1. CsLuTi2O6 (space group P4/mmm, no. 123), on the lattice of CsNdTi2O6: PBE average nearest-neighbor distance 2.125 Å, average of the 12 shortest interatomic distances from the Lu site 2.658 Å
2. roquesite (copper indium disulfide), +2% biaxial strain in the (001) plane, other dimensions held: PBE average nearest-neighbor distance 2.414 Å, shortest Cu nearest-neighbour distance 2.371 Å, maximum distance from Cu to its first-shell neighbors 2.371 Å